DFT results

r2SCAN predicts that Mg<sub>3</sub>Zn<sub>2</sub>CdS<sub>3</sub>Se<sub>3</sub> (P31m, trigonal) has a lattice constant a of 7.057 Å, a lattice constant c of 6.592 Å, a density of 3.791 g/cm³ and a mean distance to the nearest neighbour of 2.424 Å.